Simulation summary

Calculations on Ba2Ac2O4IBr [Amm2] with LDA (remark: doubtful: it includes the strain energy of another functional's geometry) yield an E_mix (ref. BaAcO₂I and BaAcO₂Br, both I4mm) of 3.739 meV atom⁻¹.